Calculated properties

Calculations on ZrSnNa₂Se₂S₂ in P2/m with HSE06 yield a formation energy per atom of -1.22 eV atom⁻¹.

With PBEsol, we obtain for FeInBr₆ in P1̄ a reciprocal of the direction-averaged inverse hole effective mass of 0.954 m0, a shear modulus (VRH average) of 17.53 GPa, an aggregate Young's modulus Y (VRH) of 43.28 GPa, an ω_max(Γ) of the simulation cell of 194.3 1/cm, a Poisson's ratio (Hill) of 0.234 and a longitudinal wave speed cL in a polycrystal of 3.159 km/s.

With r2SCAN+SOC, we obtain for AgPtMg₄Ge₂ in P6̄m2 a DOS near EF (about ±0.2 eV) of 0.324 states/eV per atom.

With HSE06, we obtain for Mg2Si2PSb3 in C2 a lowest optical phonon frequency at Γ (imaginary shown as negative) of 62.02 1/cm.

Calculations on Pb3Hf2ZrO9 in P3m1 with PBEsol yield a C13 of 86.47 GPa, a C33 of 193.4 GPa, a C44 of 50.31 GPa, a Poisson's ratio (Hill) of 0.307, a longitudinal wave speed cL in a polycrystal of 4.811 km/s and a transverse acoustic velocity vT in polycrystalline form of 2.536 km/s.

With HSE06, we obtain for Cs₂I₅Cl in R3̄m a formation energy per atom of -0.93 eV atom⁻¹.

Calculations on Sn₃TiSSe₇ in P3m1 with r2SCAN+D3(BJ) yield a density ρ of 5.507 g cm⁻³, a mean nearest-neighbour distance of 2.649 Å, a unit-cell parameter a of 3.743 Å, a unit cell dimension c of 24.57 Å and an average of the 6 shortest interatomic distances from the Ti site of 2.594 Å.

With AM05, we obtain for Lu₂NS in R3m a volume per atom of 16.0 Å³ per atom.

Experimentally, unstrained CaO (NaCl structure, Fm-3m) has a smallest direct gap of 6.88 eV (2 K, at X). With MGGAC, we obtain for lime (CaO) (-1% biaxial strain in the (110) plane) a theoretical smallest direct gap of 4.812 eV.

With PBEsol, we obtain for AlGa₂ZnBa in I4̄m2 a formation energy per atom of -0.40 eV atom⁻¹.

With LDA, we obtain for Al₂Mn₅ in R3̄m a theoretical band gap of 0.00 eV.

Calculations on Pd₂Sr₂SbAs in C2/m with vdW-DF2 yield a volume per atom of 28.0 Å³ per atom.

Calculations on SnLiCsBr₄Cl₂ in C2 with PBEsol yield a lowest optical phonon frequency at Γ (imaginary shown as negative) of 28.38 1/cm.

With r2SCAN, we obtain for Nb5Ni in P4/mmm (remark: without LO-TO splitting) a top zone-centre optical mode of 228 1/cm.

Calculations on SnZn₂GeP₄ in I4̄ with r2SCAN+D3(BJ) yield a theoretical smallest direct gap of 1.633 eV.

With r2SCAN+rVV10, we obtain for W3Mo in Cmmm (on the lattice of W3Cr) a DOS near EF (about ±0.2 eV) of 0.435 states/eV per atom and a mean magnitude of the group velocity on the Fermi surface of 8.300 10⁵ m/s.

Calculations on Ta₂CaBa₃O₉ in P3̄m1 (+3% shear strain between [1-100] and [11-20]) with HSE06 yield a theoretical smallest direct gap of 4.959 eV.

With r2SCAN, we obtain for cubic double perovskite BiLuBa₂O₆ a mean high-frequency relative permittivity of 4.566, a static refractive index n(0) averaged over directions of 2.137 and a signed birefringence (nε − nω) of 0.000.

Calculations on Zn4STe3 in P3m1 with r2SCAN yield a formation energy per atom of -0.61 eV atom⁻¹.

With r2SCAN, we obtain for eta-Sn₄Au in Ccce (-1.6% biaxial strain in the (010) plane) (remark: without LO-TO splitting) a top zone-centre optical mode of 141 1/cm.

Calculations on AlGaN₂ in R3m (+3.6% biaxial strain in the (0001) plane) with HSE06 yield a theoretical smallest direct gap of 3.403 eV.

Calculations on In₄Co₂Fe in I4/mmm with r2SCAN (remark: doubtful: the run may have ended in a false, metastable or unconverged electronic or spin state) yield a unit-cell parameter a of 6.193 Å, a unit cell dimension c of 6.423 Å, a density ρ of 8.534 g cm⁻³, a mean nearest-neighbour distance of 2.715 Å and an average distance from In to its 6 nearest neighbors of 2.715 Å.

With LDA (VWN), we obtain for AgCaSeBr in R3̄m a reciprocal of the direction-averaged inverse hole effective mass of 0.646 m0.

With HSE06, we obtain for PbCd₅SSe₅ in R3 a theoretical band gap of 1.13 eV.